Computed values

| Crystal | Symmetry | Functional | Result |
|---|---|---|---|
| rhombohedral AlCaCuZn | R3m | PET-MAD-S 1.6 (machine-learned potential) | Hill shear modulus 34.99 GPa; Young's modulus (Voigt–Reuss–Hill average) 86.55 GPa; elastic modulus C11 142.8 GPa; elastic modulus C12 39.48 GPa; elastic modulus C13 23.57 GPa; elastic modulus C33 69.36 GPa |
| monoclinic At3CsKRb | C2/m | optB88-vdW | V/N 53.7 Å^3/atom |